{"formula": "atom of zinc jumping across site 1 along the 123° Si(III)–O–Si(IV) linkage at the interface of silicon (001) with SiO2 (model B, applied strain +1.4%)", "xc": "HSE06 (CP2K, on relaxed structures, arrangements: 3, test path: True)", "final-state energy relative to the initial state of the hop [eV]": -0.447, "migration barrier [eV]": 0.807}
{"formula": "a Σ7(123) grain boundary in Mo with C in hole 1", "xc": "LDA (CP2K, unrelaxed, minimal basis)", "area-specific resistance (ASR) [fΩ m²]": 0.5351}
{"formula": "P replacing Ge at site 3 of an amorphous Ti0.50(Si,Ge)0.50 film in contact with Si0.5Ge0.5 (sample 4, coordination: 4 Ti, 2 Ge, 1 Si)", "xc": "a tunnelling model on HSE06 (our DFT code, unrelaxed)", "log10(ρc [Ω·cm²])": -8.84}
{"formula": "H3Si-SH bond activation by insertion of Al(CH3)", "xc": "MP2 (PySCF)", "prereactive complex binding energy [kJ mol⁻¹]": 15.85, "barrier to insertion [kJ mol⁻¹]": 42.01, "energy change of the reaction [kJ mol⁻¹]": -182.44}
{"formula": "the insertion of Ga(PH2) into H3C-SiH3", "xc": "MP2 (Psi4)", "barrier to insertion [kJ mol⁻¹]": 141.91, "energy change of the reaction [kJ mol⁻¹]": -55.83, "S–T splitting of the inserting fragment [kJ mol⁻¹]": 198.27}
{"formula": "oxygen on the (111) face of rhodium subjected to -2.7% strain", "xc": "PET-MAD (a learned potential)", "O adsorption energy at 1/4 ML coverage [eV]": -2.72, "incremental adsorption energy of O from 1/4 to 1/2 ML coverage [eV]": -2.23, "differential Ead of O (θ from 1/2 to 1 ML) [eV]": -0.854, "perpendicular O–substrate stretch at θ = 1/4 ML [cm^-1]": 538}
{"formula": "sample 2 of the interface between amorphous Ti0.33(Si,Ge)0.67 and the underlying Si0.5Ge0.5 with B-for-Ge substitution in the film (site 4, adjacent to 4 Ti and 3 Si)", "xc": "DFT-r2SCAN", "volume change on adding the dopant [Å^3]": -6.39, "energy remaining after the dopant is removed [eV]": -8e-05, "absolute residual ΔV after dopant removal [Å^3]": 0.061}
{"formula": "Al for Si in plane 3 (site 4, with 4 Si as neighbours) at a contact of amorphous Ti0.33Si0.67 on Si, sample 2", "xc": "PET-MAD (a learned potential, unrelaxed)", "dopant segregation energy referenced to the bulk [eV]": -0.241}
{"formula": "boron atom moving along the Se–Si⁴⁺–O linkage, with selenium in place of one oxygen atom, at the interface between Si(001) and SiO2 (around site 27 of model B, Si–O–Si bond angles of 153° and 144°)", "xc": "PET-MAD (a learned potential)", "final-state energy relative to the initial state of the hop [eV]": 1.48, "migration barrier [eV]": 2.57}
{"formula": "B for Si in plane 3 (site 1, with 4 Si as neighbours) at a contact of amorphous Ti0.50Si0.50 on Si, sample 21", "xc": "r²SCAN (our DFT code, unrelaxed)", "dopant segregation energy referenced to the bulk [eV]": -0.354, "change in electron barrier height (ΔΦB,n) [eV]": 0.641}
{"formula": "O adsorbed on monolayer Pd on Au(111)", "xc": "the mean of r²SCAN and BEEF-vdW", "O adsorption energy at 1/4 ML coverage [eV]": -1.31, "incremental adsorption energy of O from 1/4 to 1/2 ML coverage [eV]": -0.955, "differential Ead of O (θ from 1/2 to 1 ML) [eV]": 0.274, "ΔΦ at 1/4 ML [eV]": 0.52, "perpendicular O–substrate stretch at θ = 1/4 ML [cm^-1]": 381, "surface–subsurface layer swap energy with adsorbed O [eV/atom]": 0.32}
{"formula": "O on Re(0001)", "xc": "BEEF-vdW (Quantum ESPRESSO)", "O adsorption energy at 1/4 ML coverage [eV]": -3.57, "incremental adsorption energy of O from 1/4 to 1/2 ML coverage [eV]": -3.50, "differential Ead of O (θ from 1/2 to 1 ML) [eV]": -3.20, "ΔΦ at 1/4 ML [eV]": 0.25}
{"formula": "sample 9 of the contact of amorphous Ti0.50(Si,Ge)0.50 on Si0.5Ge0.5 with Ge replaced by Ga at plane 5, site 3 (3 Ge and 1 Si neighbours)", "xc": "PET-MAD (a learned potential, unrelaxed)", "dopant segregation energy referenced to the bulk [eV]": -0.014}
{"formula": "a Σ5(310) grain boundary in Mo", "xc": "r²SCAN (our DFT code, relaxing)", "boundary energy γ [J/m^2]": 1.85, "excess volume per unit grain boundary area [Å]": 0.238, "area-specific resistance (ASR) [fΩ m²]": 0.6576}
{"formula": "H hopping along Si⁰-Si²⁺-CH2(for O) at a Si(110)/SiO2 interface, model H (entry 20: Si-Si 2.40 Å, Si-O-Si 129°) at +3.0% strain", "xc": "PET-MAD (a learned potential)", "final-state energy relative to the initial state of the hop [eV]": 0.842, "migration barrier [eV]": 1.69}
{"formula": "silicon diffusion step around site 18 (Si–O–Si = 144° and 154°) of (001)Si/SiO2 interface model A, following CH2–Si(IV)–NH with CH2 and NH on O sites", "xc": "PET-MAD (a learned potential)", "formation energy referenced to the atom in crystalline Si [eV]": 3.40, "final-state energy relative to the initial state of the hop [eV]": 0.593}
{"formula": "(10-11) grain boundary in Ru with interstitial C at site 2 and substitutional C at the tight site", "xc": "PET-MAD (a learned potential)", "segregation energy normalized by the number of defects [eV]": -0.119, "excess volume per unit grain boundary area [Å]": 0.984}
{"formula": "oxygen on the (110) face of vanadium subjected to -4.95% strain", "xc": "the mean of r²SCAN and BEEF-vdW", "O adsorption energy at 1/4 ML coverage [eV]": -4.92, "incremental adsorption energy of O from 1/4 to 1/2 ML coverage [eV]": -4.01, "differential Ead of O (θ from 1/2 to 1 ML) [eV]": -2.86, "surface–subsurface layer swap energy with adsorbed O [eV/atom]": 0.00}
{"formula": "substitutional S at the Ge site with 4 Ti and 2 Ge neighbours (site 8) on the amorphous side of the a-Ti0.50(Si,Ge)0.50/Si0.5Ge0.5 interface (wide sample 3)", "xc": "a tunnelling model on r²SCAN (VASP, relaxed, force limit: 0.01)", "log10(ρc [Ω·cm²])": -8.98}
{"formula": "Sb-doped a-Ti0.50(Si,Ge)0.50/Si0.5Ge0.5 contact sample 13 (dopant on Si site 2, plane 4, coordination: 2 Ge + 2 Si)", "xc": "a tunnelling model on r²SCAN (VASP, relaxed)", "log10(ρc [Ω·cm²])": -9.43}
{"formula": "As for Si in plane 3 (site 1, with 4 Si as neighbours) at a contact of amorphous Zr0.50Si0.50 on Si, sample 2", "xc": "PET-MAD (a learned potential, unrelaxed)", "dopant segregation energy referenced to the bulk [eV]": -0.13}
{"formula": "a-Co0.50Si0.50/Si (contact sample 1, dopant: P_Si, plane 4, site 2, NN: 4 Si)", "xc": "a tunnelling model on HSE06 with spin–orbit coupling", "log10(ρc [Ω·cm²])": -9.27}
{"formula": "oxygen on a monolayer of Cr on Zn on Cr(110)", "xc": "PET-MAD (a learned potential)", "O adsorption energy at 1/4 ML coverage [eV]": -6.08, "incremental adsorption energy of O from 1/4 to 1/2 ML coverage [eV]": -4.89, "differential Ead of O (θ from 1/2 to 1 ML) [eV]": -3.98, "perpendicular O–substrate stretch at θ = 1/4 ML [cm^-1]": 483}
{"formula": "oxygen on a monolayer of Re on Rh on Re(0001)", "xc": "PET-MAD (a learned potential)", "O adsorption energy at 1/4 ML coverage [eV]": -4.55, "incremental adsorption energy of O from 1/4 to 1/2 ML coverage [eV]": -4.49, "differential Ead of O (θ from 1/2 to 1 ML) [eV]": -3.89, "perpendicular O–substrate stretch at θ = 1/4 ML [cm^-1]": 523}
{"formula": "O adlayer on a monolayer Rh film on Ru(0001) under an imposed strain of +3%", "xc": "RPA (VASP)", "O adsorption energy at 1/4 ML coverage [eV]": -1.83, "incremental adsorption energy of O from 1/4 to 1/2 ML coverage [eV]": -1.44}
{"formula": "nitrogen jump from O-site CH2 via Si⁴⁺ to O, around site 19 (Si-O-Si bond angles 139° and 147°) in model A of the Si(110)/SiO2 interface strained by -1.2%", "xc": "PET-MAD (a learned potential)", "final-state energy relative to the initial state of the hop [eV]": 2.66, "migration barrier [eV]": 3.90}
{"formula": "gallium atom moving along the Se–Si⁴⁺–O linkage, with selenium in place of one oxygen atom, at the interface between Si(001) and SiO2 (around site 27 of model B, Si–O–Si bond angles of 153° and 144°)", "xc": "PET-MAD (a learned potential)", "final-state energy relative to the initial state of the hop [eV]": 0.832, "migration barrier [eV]": 1.14}
{"formula": "reaction HF + F2(H3SiO)Si–OCF3 → products", "xc": "OrbMol (a learned potential, on PBE0 structures)", "barrier height [eV]": 1.009, "ΔEr [eV]": -0.413}
{"formula": "oxygen adsorbed on Ru(0001) after dosing 3 L O2 at 400 K", "xc": "r²SCAN (VASP)", "adsorption energy of the last-adsorbed oxygen atoms [eV]": -3.03, "average adsorption energy per O atom [eV]": -3.01}
{"formula": "Si³⁺–Si³⁺–O jump of B in model B of the SiO2/Si(001) interface (entry 68, 2.26 Å Si–Si bond, 167° Si–O–Si angle)", "xc": "HSE06 (VASP, on a learned potential's structure)", "final-state energy relative to the initial state of the hop [eV]": -2.47, "migration barrier [eV]": 1.10}
{"formula": "a Σ3(111) grain boundary in Mo with O in hole 1 and C in hole 3", "xc": "LDA (SIESTA, on a learned potential's structure, single-ζ)", "area-specific resistance (ASR) [fΩ m²]": 1.612}
{"formula": "AlF + H3Si–F insertion reaction", "xc": "ωB97M-V (Psi4, def2-TZVPD)", "prereactive complex binding energy [kJ mol⁻¹]": 14.31, "energy change of the reaction [kJ mol⁻¹]": -98.59}